Computed values

amorphous SiO₂ with 4.1 OH/nm², reaction O-H* + HfCp2Me2 → O-Hf(C5H5)2Me* + CH4 (HfCp2Me2 = bis(cyclopentadienyl)dimethylhafnium) at a full inhibitor layer of bis(dimethylamino)dimethylsilane (bound by SiMe2(NMe2)2 + H* → SiC4H12N* + C2H7N; 2.1 per nm²), less one molecule per cell,, 1.45 nm² periodic slab, gas held at 10 Pa
functional: transition-state theory on ωB97M-V//r2SCAN+rVV10
remark: not checked against measurements; one patch of a glass that a learned potential made; the reference layer relaxed to a lower form; the slab has a lower form; with estimated vibrations
log10 of the net rate per site in s⁻¹, ignoring competing reactions (150 °C): -0.9
log10 of the net rate per site in s⁻¹, ignoring competing reactions (250 °C): -1.0
log10 of the net rate per site in s⁻¹, ignoring competing reactions (350 °C): -1.1

amorphous HfO2 with 6.7 OH per nm², reaction C4H12NOSi* + H2O → C4H13NOSi + OH* at a full inhibitor layer of bis(dimethylamino)dimethylsilane (bound by SiMe2(NMe2)2 + H* → SiC4H12N* + C2H7N; 1.7 per nm²), 1.19 nm² cell, gas at 10 Pa
functional: transition-state theory on r2SCAN+rVV10
remark: this method missed its lab check on layers' densities and losses; one patch of a glass that a learned potential made
log10 of the net rate per site in s⁻¹, ignoring competing reactions (150 °C): -4.0
log10 of the net rate per site in s⁻¹, ignoring competing reactions (250 °C): -1.9
log10 of the net rate per site in s⁻¹, ignoring competing reactions (350 °C): -0.4
log10 of the net rate per site in s⁻¹, ignoring competing reactions (450 °C): 0.6

bare W(110), reaction [C8H20NSi]* + HfCp(NMe2)3 → NMe2* + [C8H20NSi]Hf(C5H5)(NMe2)2* (HfCp(NMe2)3 = (cyclopentadienyl)tris(dimethylamido)hafnium) at a full inhibitor layer of butyl(dimethylamino)dimethylsilane (bound by SiMe2(nBu)(NMe2) → SiC8H20N* + ½ H2; 2.0 per nm²), less one molecule per cell,, 1.48 nm² cell, gas at 10 Pa
functional: transition-state theory on r2SCAN+rVV10
remark: not checked against measurements; with estimated vibrations
log10 of the net rate per site in s⁻¹, ignoring competing reactions (150 °C): -24.4
log10 of the net rate per site in s⁻¹, ignoring competing reactions (250 °C): -21.1
log10 of the net rate per site in s⁻¹, ignoring competing reactions (350 °C): -18.8

amorphous TiO2 with 4.1 OH per nm², reaction [C2H3O2]* + HfCl4 → Cl* + [C2H3O2]HfCl3* at a full inhibitor layer of acetic acid (bound by AcOH + OH* → C2H3O2* + H2O; 4.1 per nm²), less one molecule per cell,, 1.46 nm² cell, gas at 10 Pa
functional: transition-state theory on HSE06-D3(BJ)//r2SCAN+rVV10
remark: not checked against measurements; one patch of a glass that a learned potential made; the product can fall back, so it assumes a further step that takes 1 s; with estimated vibrations
log10 of the net rate per site in s⁻¹, ignoring competing reactions (150 °C): 0.9
log10 of the net rate per site in s⁻¹, ignoring competing reactions (250 °C): 0.4
log10 of the net rate per site in s⁻¹, ignoring competing reactions (350 °C): -1.6

amorphous Al₂O₃ with 7.2 OH/nm², reaction [C4H10O3P]* + Mo(CO)6 → [C4H10O3P]Mo(CO)5* + CO at a full inhibitor layer of butylphosphonic acid (bound by BuPO3H2 + OH* → PC4H10O3* + H2O; 5.4 per nm²), 1.11 nm² periodic slab, gas held at 10 Pa
functional: transition-state theory on ωB97M-V//r2SCAN+rVV10
remark: not checked against measurements; a higher saddle may lie on the way; from a constrained structure, not a true saddle; one patch of a glass that a learned potential made; the constraint may raise the top; the reference layer relaxed to a lower form; the slab has a lower form; with estimated vibrations
log10 of the net rate per site in s⁻¹, ignoring competing reactions (150 °C): -21.8
log10 of the net rate per site in s⁻¹, ignoring competing reactions (250 °C): -17.7
log10 of the net rate per site in s⁻¹, ignoring competing reactions (350 °C): -14.9

clean Ru(0001), reaction [C2H3O2]* + Ru(EtCp)(NC4H4) → EtCp* + [C2H3O2]Ru(NC4H4)* (Ru(EtCp)(NC4H4) = (ethylcyclopentadienyl)(pyrrolyl)ruthenium) at a full inhibitor layer of acetic acid (bound by AcOH → C2H3O2* + ½ H2; 7.6 per nm²), 1.57 nm² periodic slab, gas held at 10 Pa
functional: transition-state theory on rev-vdW-DF2//r2SCAN+rVV10
remark: not checked against measurements; from a constrained structure, not a true saddle; the final products' energy is unknown; with estimated vibrations
log10 of the net rate per site in s⁻¹, ignoring competing reactions (150 °C): -91.8
log10 of the net rate per site in s⁻¹, ignoring competing reactions (250 °C): -74.4
log10 of the net rate per site in s⁻¹, ignoring competing reactions (350 °C): -62.7

Cu2O(100) with 5.6 bridging OH per nm² (a model of copper's native oxide), reaction RuCp2 → Ru(C5H5)* + C5H5* (RuCp2 = bis(cyclopentadienyl)ruthenium), 1.43 nm² cell, gas at 10 Pa
functional: transition-state theory on optB88-vdW//r2SCAN+rVV10
remark: r2SCAN+rVV10 missed its lab check on sticking probabilities; the product can fall back, so it assumes a further step that takes 1 s; with estimated vibrations
log10 of the net rate per site in s⁻¹, ignoring competing reactions (150 °C): -32.3
log10 of the net rate per site in s⁻¹, ignoring competing reactions (250 °C): -28.6
log10 of the net rate per site in s⁻¹, ignoring competing reactions (350 °C): -26.1
log10 of the net rate per site in s⁻¹, ignoring competing reactions (450 °C): -24.2

clean Mo(110), reaction [C2H5S]* + MoO2Cl2 → Cl* + [C2H5S]MoO2Cl* at a full inhibitor layer of ethanethiol (bound by EtSH → C2H5S* + ½ H2; 5.9 per nm²), 1.54 nm² periodic slab, gas held at 10 Pa
functional: transition-state theory on r2SCAN+rVV10
remark: not checked against measurements; from a constrained structure, not a true saddle; its electronic state is in doubt; the adsorbed precursor is ionized, so this holds only at about one per cell; the product can fall back, so it assumes a further step that takes 1 s; the top may be a constrained point on the way into the layer; with estimated vibrations
log10 of the net rate per site in s⁻¹, ignoring competing reactions (250 °C): -3.4
log10 of the net rate per site in s⁻¹, ignoring competing reactions (400 °C): -5.2
log10 of the net rate per site in s⁻¹, ignoring competing reactions (550 °C): -6.8

β-Si3N4(0001) with 6.0 OH and 6.0 NH per nm², reaction O-H* + Hf(MeCp)2Me2 → O-Hf(MeCp)Me2* + MeCpH (Hf(MeCp)2Me2 = dimethylbis(methylcyclopentadienyl)hafnium), 1.50 nm² cell, gas at 10 Pa
functional: transition-state theory on HSE06-D3(BJ)//r2SCAN+rVV10
remark: r2SCAN+rVV10 missed its lab check on sticking probabilities; a lower path may exist; the slab has a lower form; with estimated vibrations
log10 of the net rate per site in s⁻¹, ignoring competing reactions (150 °C): -13.3
log10 of the net rate per site in s⁻¹, ignoring competing reactions (250 °C): -11.1
log10 of the net rate per site in s⁻¹, ignoring competing reactions (350 °C): -9.6
log10 of the net rate per site in s⁻¹, ignoring competing reactions (450 °C): -8.5

AlN(0001) with θ(NH₂) = 0.75 and θ(NH₃) = 0.25 per top-layer Al atom, reaction Ru(dmbd)(CO)3 → Ru(dmbd)(CO)2* + CO (Ru(dmbd)(CO)3 = tricarbonyl(2,3-dimethylbutadiene)ruthenium), 1.00 nm² periodic slab, gas held at 10 Pa
functional: transition-state theory on rev-vdW-DF2//r2SCAN+rVV10
remark: this method missed its lab check on sticking probabilities; a lower path may exist; the polar slab has an unscreened field; the saddle may be that of another motion
log10 of the net rate per site in s⁻¹, ignoring competing reactions (150 °C): -15.9
log10 of the net rate per site in s⁻¹, ignoring competing reactions (250 °C): -12.8
log10 of the net rate per site in s⁻¹, ignoring competing reactions (350 °C): -10.7
log10 of the net rate per site in s⁻¹, ignoring competing reactions (450 °C): -9.2

bare Co(0001), reaction [C4H9S]* + Ru(tmm)(CO)3 → [C4H9S]Ru(tmm)(CO)2* + CO (Ru(tmm)(CO)3 = tricarbonyl(trimethylenemethane)ruthenium) at a full inhibitor layer of butanethiol (bound by BuSH → C4H9S* + ½ H2; 6.1 per nm²), 1.47 nm² cell, gas at 10 Pa
functional: transition-state theory on optB88-vdW//r2SCAN+rVV10
remark: not checked against measurements; from a constrained structure, not a true saddle; the final products' energy is unknown; with estimated vibrations
log10 of the net rate per site in s⁻¹, ignoring competing reactions (150 °C): -87.6
log10 of the net rate per site in s⁻¹, ignoring competing reactions (250 °C): -71.1
log10 of the net rate per site in s⁻¹, ignoring competing reactions (350 °C): -59.9

clean TiN(100) surface, reaction MoF6 → MoF5* + F* at a full inhibitor layer of acetylacetone (enol) (bound by Hacac → C5H7O2* + ½ H2; 3.4 per nm²), less one molecule per cell,, 1.78 nm² periodic slab, gas held at 10 Pa
functional: transition-state theory on optB88-vdW//r2SCAN+rVV10
remark: not checked against measurements; its electronic state is in doubt; other bonds change too; the product can fall back, so it assumes a further step that takes 1 s; with estimated vibrations
log10 of the net rate per site in s⁻¹, ignoring competing reactions (250 °C): 2.9
log10 of the net rate per site in s⁻¹, ignoring competing reactions (400 °C): 2.4
log10 of the net rate per site in s⁻¹, ignoring competing reactions (550 °C): 2.2

clean Cu(111), reaction [C6H5S]* + Ru(tmm)(CO)3 → [C6H5S]Ru(tmm)(CO)2* + CO (Ru(tmm)(CO)3 = tricarbonyl(trimethylenemethane)ruthenium) at a full inhibitor layer of benzenethiol (bound by PhSH → C6H5S* + ½ H2; 5.4 per nm²), 1.48 nm² periodic slab, gas held at 10 Pa
functional: transition-state theory on r2SCAN+rVV10
remark: not checked against measurements; from a constrained structure, not a true saddle; the final products' energy is unknown; with estimated vibrations
log10 of the net rate per site in s⁻¹, ignoring competing reactions (150 °C): -110.0
log10 of the net rate per site in s⁻¹, ignoring competing reactions (250 °C): -89.1
log10 of the net rate per site in s⁻¹, ignoring competing reactions (350 °C): -74.9

(2×1)-reconstructed Si(100) with each dimer capped by one OH and one H (OH groups all on the same side of the row), reaction aniline → NHPh* + H* (by N-H scission, opening one of the surface's Si-Si bonds), 1.18 nm² periodic slab, gas held at 10 Pa
functional: transition-state theory on rev-vdW-DF2//r2SCAN+rVV10
remark: this method missed its lab check on sticking probabilities; the product can fall back, so it assumes a further step that takes 1 s; the saddle covers only part of the step
log10 of the net rate per site in s⁻¹, ignoring competing reactions (150 °C): -7.6
log10 of the net rate per site in s⁻¹, ignoring competing reactions (250 °C): -6.8
log10 of the net rate per site in s⁻¹, ignoring competing reactions (350 °C): -7.7
log10 of the net rate per site in s⁻¹, ignoring competing reactions (450 °C): -8.5